Formula  Space group  System  Functional  Remark  Result
tetragonal Na2PH  I4mm  -  mTASK  -  hole mass (harmonic mean over directions) 1.131 m_e
Sc2Ga  I4/mmm  -  PBEsol  -  resistivity from phonons at 300 K (in the basal plane) 39.55 μΩ cm; resistivity from phonons at 300 K (along c) 88.83 μΩ cm; electron-phonon coupling constant λ 0.379; electrons' mean free path at 300 K 3.583 nm
tetragonal Hf2Ir2BiSb  P-4m2  -  PBEsol  -  volume 21.1 Å³/atom
Sr4CdCuP2As2  Pm  -  PBEsol  -  volume 27.3 Å³/atom
monoclinic Mg6SSe2Te3  Pm  under biaxial strain of -1.2% in the (100) plane  HSE06  -  theoretical smallest direct gap 2.819 eV
rhombohedral LaAuSeTe  R-3m  -  r2SCAN  without LO-TO splitting  highest zone-center phonon frequency 171 cm-1
orthorhombic Ta2WAl9  Fmmm  -  MACE-MPA-0 (machine-learned potential)  -  volume 15.0 Å³/atom
rhombohedral TiSeHI  R3m  -  PET-OMat-S+D3(BJ) (machine-learned potential)  -  volume 17.8 Å³/atom